Within r2SCAN+rVV10, a fcc Al(110)/tetragonal LaCuOSe(102) junction, coincidence cell 3 is found to have a minimum distance across the interface d_min of 1.82 Å and an interface dipole Δ of 0.910 eV.

Fd-3m HfW2(111) on R-3 La4Ti3O12(0001) was studied in r2SCAN+rVV10, where its minimum distance across the interface d_min equals 2.07 Å and its interface dipole Δ equals 2.77 eV.